AlN, Pt_{Al} defect, charge -2, spin 1/2, about C1 symmetry, nucleus: N with 3 Al at 1.81 to 1.85 Å and 1 Pt at 2.17 Å, 2.17 Å from the atom with the most spin / r²SCAN on HSE06 geometries (remark: in a test radical the isotropic part was over 25% off the all-electron value) / ¹⁴N Fermi contact hyperfine constant: 15.9 MHz / ¹⁴N anisotropic hyperfine constant b (A∥ = a + 2b): 5.70 MHz